Simulation summary

DFT-HSE06 predicts that C on O's site in monoclinic HfO2 (P21/c) (on the 4e site with 3 Hf + 1 O neighbours at a mean 2.19 Å) (remark: this charge state isn't settled) has a distance from the C atom to its nearest neighbour, O (charge +6) of 1.28 Å and a displacement of the C atom from the lattice site (charge +6) of 2.42 Å. DD-RSH-CAM gives C incorporated on the Zr sublattice in zircon (ZrSiO₄) a distance from the C atom to its nearest neighbour, O (charge -3) of 1.25 Å and a displacement of the C atom from the lattice site (charge -3) of 1.44 Å.